DFT results

CrTi2F9 [No. 5]
functional: r2SCAN+U
Curie temp.: 53 K
mean-field ordering temperature: 88 K
Weiss temperature θ_W: -55 K
magnon bandwidth W: 57 meV
spin-wave stiffness constant D: 250 meV Å²
exchange stiffness: 0.56 pJ/m